Simulation summary

formula & space group & functional & r2SCAN band gap without spin-orbit coupling [eV] \\
\hline
Rb3Y2InO6 & C2/m & r2SCAN meta-GGA & 3.70 \\
As$_4$Ba$_8$H$_2$O & No. 139 & r2SCAN meta-GGA & 0.96 \\
C$_8$H$_5$Cl$_2$NO & No. 14 & r2SCAN meta-GGA & 2.67 \\
PtSSe & No. 166 & r2SCAN meta-GGA & 0.34 \\
F$_3$GeLi & No. 148 & r2SCAN meta-GGA & 3.82 \\
Au$_2$Rb$_3$Sb$_2$Tl & No. 6 & r2SCAN meta-GGA & 0.28 \\
Ag$_3$Cl$_6$KNa$_2$ & No. 12 & r2SCAN meta-GGA & 2.97 \\
Ca$_2$Cl$_5$Cs$_3$I$_2$ & No. 139 & r2SCAN meta-GGA & 4.98 \\
C16H15BrN2S2 & P-1 & r2SCAN meta-GGA & 2.91 \\
Rb$_2$S$_7$Sb$_4$ & No. 14 & r2SCAN meta-GGA & 1.47 \\
BClH$_5$N & No. 36 & r2SCAN meta-GGA & 6.32 \\
Ge$_2$K$_2$O$_6$Zr & No. 12 & r2SCAN meta-GGA & 3.88 \\
As$_2$Br$_9$Cs$_3$ & No. 164 & r2SCAN meta-GGA & 2.12 \\
Al$_4$Ba$_6$La$_2$O$_{15}$ & No. 13 & r2SCAN meta-GGA & 4.75 \\
As2Te2S & P-1 & r2SCAN meta-GGA & 0.45 \\
NaSn(CO3)(PO4) & P21/m & r2SCAN meta-GGA & 4.20 \\